{"formula": "InAlN2(110) surface", "sg": "I-42d", "case": "thickness t = 10.1 Å", "xc": "DFT-PBE", "ionization potential (IP) [eV]": 5.29}